First-principles data

Within r2SCAN+rVV10, C6H11O5N in P1 is found to have a nearest neighbours (H–O) of 0.98 Å, a nearest neighbours (H–N) of 1.04 Å, a nearest neighbours (C–H) of 1.09 Å and a nearest neighbours (C–O) of 1.25 Å.
Within r2SCAN+rVV10, Si(NH2)2F2 in C2/m is found to have a field gradient Vzz (F) of 11.7 ×10²¹ V/m² and a field gradient's asymmetry (F) of 0.04.